Computed values

Formula	Symmetry	System	Theory	Remark	Result
α-quartz SiO2	-	C_O–Na_i, spin-1/2 center with charge 0 and roughly C1 symmetry	HSE	-	net spin on all the C atoms 0.82 electrons; net spin on all the Na atoms 0.00 electrons; net spin on all the O atoms 0.13 electrons; net spin on all the Si atoms 0.05 electrons
ferroelectric orthorhombic HfO2	-	C_O–C_O, q = -1, S = 1/2, 4-fold and 4-fold coordinated O sites with mean Hf–O distances of 2.18 and 2.18 Å, approximate C1 symmetry	PBEsol on HSE06 geometries	the electron may be partly the host's own	net spin on all the C atoms 0.57 electrons; net spin on all the Hf atoms 0.27 electrons; net spin on all the O atoms 0.16 electrons
4H-SiC	P63mc	S on C's site next to vanadium (V, which isn't a vacancy) on Si's site, 4H polytype, charge 0, spin 3/2, on the quasi-cubic site of C and the quasi-cubic site of Si, about Cs symmetry	r2SCAN on HSE06 geometries	-	net spin on all the C atoms 0.33 electrons; net spin on all the S atoms 0.08 electrons; net spin on all the Si atoms 0.49 electrons; net spin on all the V atoms 2.11 electrons
C	Fd-3m	Zn on C's site, charge -1, spin 1/2, about C3v symmetry	HSE	-	net spin on all the C atoms 0.86 electrons; net spin on all the Zn atoms 0.13 electrons